| Crystal | Symmetry | System | Theory | Remark | Result |
|---|---|---|---|---|---|
| Hf4Se3S5 | - | sheet, -2.4% biaxial strain in its plane | DFT (PBEsol) | doubtful | strain energy per atom 15.11 meV per atom |
| ordered Ta$_{0.5}$Nb$_{0.5}$Co$_{3}$ | #187 | ε_[0001] = -1.2%, uniaxial | DFT (PBEsol) | - | volume per atom 11.4 Å³ per atom |
| ordered Ga$_{0.5}$Al$_{0.5}$As$_{0.5}$Sb$_{0.5}$ | #160 | - | DFT (PBE) | without LO-TO splitting | highest-frequency Γ mode without LO–TO splitting 312 cm-1 |
| HfTe$_{2}$ (hafnium ditelluride) | #164 | - | DFT-LDA | - | volume per atom 27.3 Å³ per atom |
| silicon-II | - | ε_[110] = +1.5%, uniaxial | MACE-MPA-0 (machine-learned potential) | - | wavenumber of the lowest-lying optical phonon at the Brillouin zone centre (negative if imaginary) 137.8 cm-1 |
| Ge2Ga2Te5 | P-3m1 | - | rVV10 | - | crystal density 5.965 g/cc; average nearest-neighbor distance ⟨d$_{NN}$⟩ 2.887 angstrom; lattice constant a 4.207 angstrom; cell length c 16.76 angstrom; ⟨d⟩ from the Ga site to its 6 NNs 2.978 angstrom |
| GeSi$_{2}$N$_{4}$ | #9 | -3% biaxial strain parallel to (001) | DFT (PBE) | - | distance from Ge to its farthest first-shell neighbor 1.835 angstrom; out-of-plane strain ε$_{⊥}$ for the (001) orientation 1.782 % |
| ordered Ta$_{0.5}$Nb$_{0.5}$N | #174 | - | DFT (PBE) | doubtful | DOS near E$_{F}$ (about ±0.4 eV) 0.139 states/eV per atom |
| B2 PdAl | - | - | MEAM (force field) | without LO-TO splitting | highest-frequency Γ mode without LO–TO splitting 258 cm-1 |
| ordered W$_{0.5}$Mo$_{0.5}$O$_{3}$ | #99 | - | rSCAN | doubtful: it includes the strain energy of another functional's geometry | ΔE$_{f}$ -2.19 eV per atom |
| ZnAl2PbO6 | P-6m2 | on the lattice of ZnSc2PbO6 | WC | - | DOS near E$_{F}$ (about ±0.2 eV) 0.231 states/eV per atom |
| Mo2SSe2Te | P3m1 | - | rSCAN | doubtful: it includes the strain energy of another functional's geometry | ΔE$_{f}$ -0.66 eV per atom |